First-principles data

Calculations on silver chromium thiophosphate [P2/c, monoclinic] with r²SCAN+rVV10 yield a magnetic moment of 0.0 μB per atom. With r²SCAN shifted to the HSE06 gap, we obtain for PbBa₂ [Pnma, orthorhombic] a refractive index at long wavelengths of 4.17, an electronic permittivity of 17.4, a refractive index at 589 nm of 3.00, a birefringence at long wavelengths of 0.096, a birefringence at 589 nm of 0.277 and an onset of direct absorption at 1 per μm of 0.41 eV. Calculations on IrMgP [P2₁/c, monoclinic] with r2SCAN yield a bulk modulus of 119 GPa. Calculations on C₈H₁₂Li₂N₂O₁₃ [P2₁/m, monoclinic] with r²SCAN+rVV10 yield a gap slope with pressure of -59.5 meV/GPa, a computed gap slope with log volume of 1.27 eV, a computed least direct gap slope with log volume of 1.07 eV and a hydrostatic bulk modulus of 21.3 GPa. Calculations on In₂Ca₄N [I4₁/amd, tetragonal] with r2SCAN yield a permittivity at 633 nm (ε1) of 4.4 and a permittivity at 633 nm (ε2) of 19. Calculations on InCuPd₄ [C2/m, monoclinic] with r2SCAN yield a formation energy of -0.3 eV per atom. With r2SCAN, we obtain for IrAuF₆ [P1̄, triclinic] an electron mass within layers of 3.1 m_e, an electron density of states mass of 5.6 m_e, an effective density of conduction states at 300 K of 3.3e+20 per cm³, a distance to the next conduction band of its spin of 0.02 eV, a distance to the conduction bottom of the other spin of 1.87 eV and a hole mass of 3.0 m_e. With HSE06, we obtain for Ag3Fe(AsO4)2 [C2/m] a computed least direct gap of 2.64 eV. Calculations on CsTiVF6 [Imma] with r²SCAN+U yield a mean Bader charge (Cs) of 0.95 e, a mean Bader charge (Ti) of 2.19 e, a mean Bader charge (V) of 1.65 e and a mean Bader charge (F) of -0.80 e. With r²SCAN+rVV10, we obtain for MgNa₂Te₂ [Ibam, orthorhombic] a distance to the next valence band of 0.08 eV. Calculations on CoNaCs₂F₆ [C2/m, monoclinic] with r²SCAN+U yield a magnetisation of 0.27 T. With r2SCAN, we obtain for MgPdAuSn [F-43m] a formation energy of -0.5 eV per atom.